DFT results

Ti(NH)I adsorbed on N/Ti-terminated TiN(100); rev-vdW-DF2; N-H bond length within the adsorbate 1.02 Å
Mo2N(001) slab (β phase, Mo/N termination) with MoO(NH2)Cl4 adsorbed; rev-vdW-DF2 (remark: some starts fell apart, so it may be short-lived); N-H bond length within the adsorbate 1.03 Å; Mo-O bond length within the adsorbate 2.14 Å